Compound  Symmetry  System  Theory  Remark  Result  measured
orthorhombic Bi2SiO5  No. 36  (310) slab  HSE06, as a correction to r2SCAN+rVV10  -  IP (HSE06) 7.31 eV; depth of the HSE06 conduction band minimum below the vacuum level 3.27 eV  -
YIn2Sn  No. 123  -  r²SCAN  -  mean energy for a set of vacant lattice sites 0.55 eV  -
AlCrO3  P21/m  -  r2SCAN+U+rVV10  -  magnetization M 0.00 μB/atom  -
Sn5SbTe4  I4/mmm  -  r²SCAN  -  crystal density 6.46 g/cc; decomposition energy ΔE_d (compound minus competing phases) 26 meV per atom; atomisation energy per atom 2.98 eV atom⁻¹; D(E_F) 0.24 per eV per atom  -
CrTaO4  No. 109  -  HSE  -  formation energy from the elements -2.71 eV atom⁻¹  -
SrCuP  P63/mmc  -  r2SCANh  -  formation energy from the elements -0.99 eV atom⁻¹  -
Ca16Bi31ScO64  No. 8  -  r2SCAN+rVV10  with spin-orbit coupling  decomposition energy ΔE_d (compound minus competing phases) 45 meV per atom  -
ErPtAs  P63/mmc  -  r²SCAN  -  volume per atom 19.6 Å^3/atom  -
orthorhombic Ni3(AsO4)2  -  -  r2SCAN+U+rVV10  -  formation energy from the elements -1.41 eV atom⁻¹  Ni3(AsO4)2 (phase not stated): formation enthalpy -1849.3 kJ/mol (298.15 K)
ZrMoN  No. 129  (110) slab  DFT-LDA  -  γ_surf 2.29 J m⁻²  -
RbGa7  No. 166  -  r²SCAN  -  formation energy from the elements -0.15 eV atom⁻¹  -
Na2ReO3  No. 193  -  r2SCAN+rVV10  -  elastic shear modulus 39 GPa; Young's modulus 96 GPa  -
8-MnP4  -  substitutional Cr impurity at the Mn site  the study of a defect (r2SCAN, along one configuration coordinate)  -  room-temperature spectral width of the acceptor emission 0.15 eV  -
Sc2Hf3N4  P-3m1  (10-13) surface  the study of adsorption in HSE06+D4 (starting from r2SCAN's structures)  -  H adsorption energy (HSE06+D4) -1.71 eV  -
Sr2GeS4  P21/m  -  r2SCAN, without spin-orbit coupling, over all directions  -  conduction-band effective mass 1.00 m_e  -
double perovskite La2MgRhO6  -  -  HSE  -  calculated band gap 1.50 eV  -